First-principles data

1. Mg2Zn3O5 in R3m, -2% biaxial strain in the (10-10) plane: MACE-MPA-0 (machine-learned potential) volume 12 Å³ per atom
2. TaNbMo2S8 in Pm, -1.2% uniaxial strain along [010]: rVV10 electronic DOS in a window of about ±0.4 eV centered on the Fermi energy 0.531 states/eV per atom, strain energy per atom 1.541 meV/atom, uniaxial stress σ (positive in tension) -2.237 GPa
3. Cd4Hg2SeS5 in P3m1: Stillinger-Weber (force field) VRH shear modulus G 33.26 GPa, VRH Young's modulus 84.67 GPa, elastic stiffness constant C11 109.8 GPa, elastic stiffness constant C12 39.42 GPa, elastic stiffness constant C13 36.58 GPa, elastic stiffness constant C33 113.8 GPa
4. GaBP2 in R3m: GW (G0W0@PBE) calculated energy gap 1.1 eV